When Al2Cl6 on clean Cu(111) (non-dissociative adsorption, θ = 1.14 nm⁻²) is calculated with rev-vdW-DF2 (remark: partly dissociated, with a bond stretched by over 18%; at best metastable, as a reacted form is lower in r2SCAN+rVV10), the shortest Al(adsorbate)-Cu(surface) bond length is 2.54 Å.
We ran rev-vdW-DF2 on AlH2(iPr-amd) adsorbed on Al-terminated θ-CuAl2(001) (iPr-amd: N,N'-diisopropylacetamidinate) and found that its shortest adsorbate-to-substrate Al–Cu bond distance is 2.50 Å, its shortest Al(adsorbate)–Al(surface) bond length is 2.75 Å, its shortest adsorbate-to-substrate C–Al bond distance is 2.23 Å, its shortest adsorbate-to-substrate N–Al bond distance is 1.93 Å, its shortest adsorbate-to-substrate H–Al bond distance is 1.81 Å and its Al–C bond distance in the adsorbate is 2.53 Å.